Calculations on Co2 Cu2 Ni1 Ta1 (space group Imm2) with DFT (LDA) (remark: doubtful: it includes the strain energy of another functional's geometry) yield a mixing energy relative to TaNiCu4 and TaNiCo4 in the F-43m structure of 40.82 meV atom⁻¹.